Computed values

[HSE06 on r²SCAN geometries] amorphous In-Ga-Zn-O (In:Ga:Zn = 1:1:4), O atom (bonded to 4 Zn at 1.92 to 2.13 Å), pristine, quenched model 5 (remark: such values missed their lab check; a learned potential made the glass): quadrupole coupling C_Q of ¹⁷O = 2.31 MHz
[DD-PBE0 on HSE06 geometries] monoclinic hafnia in P2₁/c, #14, defect pair of a Ca substitutional on Hf and an interstitial Li atom (Ca_{Hf}–Liᵢ), charge 0, spin 1/2, about C1 symmetry, nucleus: Li with 4 O at 1.88 to 1.99 Å, 1 Ca at 2.34 Å and 1 Hf at 2.61 Å, part of the defect, 3.93 Å from the atom with the most spin (remark: this charge is never the stable one): isotropic ⁷Li hyperfine coupling a = -0.12 MHz, axial ⁷Li hyperfine coupling b (A∥ = a + 2b) = 0.36 MHz, quadrupole coupling eQVzz/h of ⁷Li = -0.45 MHz, net spin on the atom (in its Voronoi cell) = 0.000 electrons
[CCSD(T) with measured sublimation enthalpies and rev-vdW-DF2's formation energy of the solid] reaction RhF6(g) + 2 Al(CH3)2Cl(g) + 3 H2(g) → RhAl(s) + Al(CH3)Cl2(g) + 3 CH3(g) + 6 HF(g): reaction enthalpy at 298 K = -7.62 eV
[DFT-r2SCAN] Co substitution for Al at the coincidence-lattice interface between RuAl(110) and O-terminated α-quartz SiO₂(0001), 1.26 nm² of interface per solute atom, surface cell ratio 10:6, relative rotation 0°, residual SiO₂ strain 1.1% / -1% (remark: this method missed its lab check; an idealized interface, with no sites tried inside the SiO2; the partner has distorted; the host has moments that may be an artifact; the interface was relaxed in a higher electronic state; may depend strongly on the coverage; the conductor would break within itself first; the fracture surfaces are metastable; the bare oxygen-rich face may have a lower form): Rice-Wang change in the work of separation per solute atom (negative if embrittling) (solute on the RuAl fracture surface) = -0.21 eV, change in the work of separation per area (solute on the RuAl fracture surface) = -0.03 J/m²
[harmonic transition-state theory on rev-vdW-DF2] MoCl₅* dissociation to MoCl₄* + Cl* on the (112) face of Si-terminated tetragonal MoSi₂ carrying 6.5 CH₃ per nm², periodic surface cell of 1.24 square nanometres (remark: this method missed its lab check on clean surfaces' barriers; the layer has a lower arrangement that the search missed; the surface itself rearranges; may include a further rebuilding of the surface; any barrier to entering the layer is left out; may be too fast, as any rise to the separated fragments isn't counted): log10 of the reaction probability per collision from the gas (300 °C, if the layer doesn't block it) = 0.0
[r²SCAN+rVV10] one Na atom on free-standing monolayer 1H-MoS₂ with one S vacancy in the top face, under 6% biaxial tensile strain, as adsorbed, bottom-side approach (remark: this method missed its lab check): height above the sheet's mid-plane = -3.41 Å
[optB88-vdW//rev-vdW-DF2] the reaction Ni(CH2CHCH2)(Cp)* → Ni(CH2CCH2)(Cp)* + H* on Si-terminated NiSi2(111) precovered with 15.6 Ni per nm², 1.15 nm² cell (remark: the same calculation in rev-vdW-DF2 missed its lab check on clean surfaces' barriers; it binds differently on the clean surface; the clean surface's value is doubtful): energy of the transition state less that on the clean surface, both relative to the gas = -0.30 eV
[r²SCAN+rVV10] one Fe atom on free-standing monolayer 1T-SnS2 with two S vacancies, one in each face and as close as they can be, at its deepest site (remark: a lower state that displaces an atom of the sheet isn't counted): distance from the sheet's mid-plane = 0.95 Å, Bader charge of Fe = 0.41 e, Hirshfeld moment of Fe = 1.92 μB, net spin moment = 2 μB, shortest Fe-S distance = 2.23 Å, shortest Fe-Sn distance = 2.46 Å